Compound  Case  Theory  Remark  Result
anion-substituted WZ Al<sub>0.67</sub>Sc<sub>0.33</sub>N ([P] = 4.17% of anions)  stress-free, one quasi-random Al32Sc16P2N46 cell  r2SCAN+rVV10  -  effective coordination of Al atoms 3.9; mean Al bond length 1.910 Å; effective coordination of Sc atoms 3.9; mean Sc bond length 2.094 Å; effective coordination of N atoms 3.8; mean N bond length 1.948 Å
vacancy-compensated Al-doped Pca2₁ ZrO<sub>2</sub>, Al on 6.25% of cation sites and vacancies on 1.56% of O sites  stress-free, one quasi-random Zr30Al2O63 cell, single domain, axis 1 the long one and 3 along the polarization as counted from fluorite  HSE06  not checked against measurements  C44 71 GPa; C55 48 GPa; C66 88 GPa
MoF6 adsorbed on bare Ge(100), with buckled dimers (p(2×2))  coverage 0.78 per nm², intact  r2SCAN+rVV10  this method missed its lab check; partly dissociated, with a bond stretched by over 18%; the gap nearly closes, so it's sensitive to the cell and method  adsorption energy (negative if bound) -1.94 eV
bare (001) surface of C54-TiSi<sub>2</sub>  Hf atom (bonded to 4 N, and to 2 Si of the surface) of intact adsorbed Hf(NMe2)4, coverage 0.64 per nm²  PBEsol ΔSCF on r2SCAN+rVV10 geometries  not checked against measurements; the thin slab distorts; the surface is metastable, as it has a lower form; less sure for a transition metal in a compound  core-level Hf 4f7/2 binding-energy shift (relative to Hf bonded to 4 N in gaseous Hf(NMe2)4, after adding the adsorbate-free surface's work function) -0.89 eV
amorphous multicomponent oxide with In, Ga and Zn cations in a mole ratio of 1:4:1  In atom (with a share of the trapped electrons; neighbours O at 2.10, 2.13 and 2.59 Å; nearest metal In at 2.88 Å; 2.77 Å from the defect) at interstitial H (charge -1; as a hydroxyl; nearest metals Ga at 2.6 Å, In at 2.7 Å, In at 2.8 Å, In at 2.9 Å and Zn at 2.9 Å)  LAK ΔSCF on r2SCAN geometries  not checked against measurements; a learned potential made the glass; metals trap two of the electrons, and in HSE06 such forms are almost never as stable as charge +1; includes a lasting rearrangement of the glass; without the cell's charged background, about 0.2 eV higher per unit of positive charge  In 3d core-level binding energy shift relative to the In average in the defect-free film -0.29 eV
oxygen vacancy in Pt(111)/amorphous ZrO<sub>2</sub>/Pt(111) capacitor stack  9.6 Å from the electrode's outer plane at interface 1, in the amorphous ZrO2, at a site bonded to 4 Zr, 9.9×10¹³ per cm²  HSE06  one site in one model; run without spin  stable charge state for E<sub>F</sub> at the electrode Fermi level 2 e; number of electrons transferred from the defect to the electrode (Bader) 0.83; shortest distance across the vacancy, Zr-Zr 3.66 Å
gas-phase reaction Si(NMe2)2(OH)2 → Si(NMe2)2(OH) + OH  -  PBE0-D3(BJ)  not checked against measurements  BDE at 298 K 537.5 kJ mol⁻¹; ΔS of reaction at T = 298 K and p = 1 bar 165 J/(mol K)
(10-10) 180° domain wall in wurtzite Al<sub>0.546</sub>Sc<sub>0.454</sub>N  the zigzag inversion boundary IDB*, one random arrangement of 216 sites  PBEsol on r2SCAN+rVV10 geometries  not checked against measurements  domain-wall energy 163 mJ/m²; mean barrier for uniform one-step translation of the domain wall without kinks or nuclei 179 mJ/m²
amorphous In-Ga-Zn oxide (In:Ga:Zn = 10:1:1)  In atom (bonded to 6 O; 3.24 Å from the defect) at interstitial H (charge -1; as H on metal; nearest metals In at 1.9 Å, In at 2.0 Å, Ga at 2.8 Å, Ga at 3.0 Å and In at 3.1 Å)  r2SCAN  not checked against measurements; a learned potential made the glass; usually not the lowest form at this charge; without the cell's charged background, about 0.2 eV higher per unit of positive charge; with the core hole its sign may differ  initial-state In 1s binding energy relative to the average for indium in the defect-free film -0.11 eV; initial-state In 1s core-level binding energy shift relative to the same atom in the defect-free structure -0.10 eV
vacancy-compensated La-doped Pca2₁ ZrO<sub>2</sub>, La on 6.25% of cation sites and vacancies on 1.56% of O sites  (001) film at +1% biaxial strain, one quasi-random Zr30La2O63 cell, single domain, axis 1 the long one and 3 along the polarization as counted from fluorite  PBEsol  not checked against measurements  C11 286 GPa; C22 335 GPa; C33 328 GPa; C23 111 GPa; C13 91 GPa; C12 105 GPa
aqueous SiH(OH)<sub>2</sub>-GeH<sub>3</sub> + F⁻ reaction (Si–Ge cleavage, SiGe cluster model)  3 further explicit waters, etchant at 1 mol/L, associative path  ωB97M-V/C-PCM//B3LYP-D4  this method missed its lab check; the change with temperature is unreliable; ωB97M-V's barriers for Ge and SiGe are far above those from measured etch rates  log10 of the per-bond transition state theory rate in s⁻¹ at 80 °C in 1 M etchant 6.1
a free-standing (001) film of 11 cation layers cut from rutile (P42/mnm) SnO2  bare  one-shot HSE06 on r2SCAN+rVV10 orbitals and geometries  not checked against measurements; a one-shot gap may be too wide; the k-mesh can miss a band edge  χ (bulk CBM, two-surface average) 4.61 eV